Calculated properties

compound	system	theory	remark	result
Zn_4 on Si(111) terminated with 1 ML CH3, counted as one CH3 per top Si atom	lowest-energy isomer identified, without surface reaction	r²SCAN+rVV10	this method missed its lab check; may include a change of the surface itself	E_detach (one atom to an isolated adatom) 0.78 eV
Re_6 cluster adsorbed on a freestanding MoS2 monolayer with a top-side S vacancy concentration of 1/16	lowest-energy isomer identified, without surface reaction	rev-vdW-DF2	the same calculation in r2SCAN+rVV10 missed its lab check; each separated part has a vacancy of its own; rests on an intact structure that is metastable against reacting with the surface	E_detach (one atom to an isolated adatom) 2.01 eV; dissociation energy into adsorbed 4-atom and 2-atom clusters 2.18 eV; dissociation energy into adsorbed 3-atom and 3-atom clusters 4.19 eV